crystal  space group  system  method  remark  energy of formation [eV/atom]
tetragonal Ca2 Pt1 Se1  P4/mmm  -  PET-MAD-S 1.6 (machine-learned potential)  -  -1.4
orthorhombic Sb1 Ti1 V2  Ama2  -  DFT-PBEsol  -  -0.3
orthorhombic Be1 Hg1 S2  Pmn2₁  -  DFT-HSE06  doubtful: it includes the strain energy of another functional's geometry  -0.6
rhombohedral Al1 As4 In4 Sb1  R3m  -  PET-MAD-S 1.6 (machine-learned potential)  -  -0.4
Ba4SSe3  R-3m  -  DFT-PBEsol  -  -2.1
rhombohedral Al2 Cu1 Li1 O4  R-3m  m/n superlattice, m = 1, n = 1  DFT (LDA)  doubtful: it includes the strain energy of another functional's geometry  -2.6
Rb2YBiTe4  P2/m  -  DFT-r2SCAN  -  -1.2
orthorhombic C3 Si1  Pmma  -  DFT (LDA)  -  0.4
Mg2Pb3S4Se  R3m  -  DFT-HSE06  -  -0.8
monoclinic B1 Cu1 Se1 Te1  Cc  -  SevenNet-l3i5 (machine-learned potential)  -  0.0
rhombohedral Cu2 Mg1 Se2  R-3m  -  DFT-HSE06  -  -0.7
KZnP  P4/nmm  -  DFT-r2SCAN  -  -0.5
tetragonal Ni3 Ru1 Si2  P4mm  -  DFT-PBEsol  -  -0.5
monoclinic Bi2 Ca3 In6 Sb1  C2/m  -  DFT-PBEsol  -  -0.4
tetragonal C4 Hf1 Nb2 V1  I4/mmm  -  DFT-HSE06  doubtful: it includes the strain energy of another functional's geometry  -0.7
cubic Lu1 N4 Zr3  Pm-3m  -  LAK  -  -1.9
rhombohedral Ag1 Br6 Li1 Te1  R3  -  rVV10  -  -0.9
monoclinic Hf1 Pd10 Ta1  C2/m  -  DFT-PBEsol  -  -0.5
orthorhombic Cu1 Y1 Zn1  Cmcm  -  DFT-PBEsol  -  -0.3
tetragonal Br4 Cs5 H1  I4/m  -  AM05  doubtful: it includes the strain energy of another functional's geometry  -1.5
ZnPb2Sn2Te5  Imm2  -  DFT-r2SCAN  -  -0.3
trigonal C3 Mo1 Ta2 V3  P3m1  -  DFT-r2SCAN  -  -0.5
MoRu2RhAl2  P4mm  -  SOGGA  -  -0.5
cubic B1 N3 Ti4  Pm-3m  -  RPA@r²SCAN  -  -1.5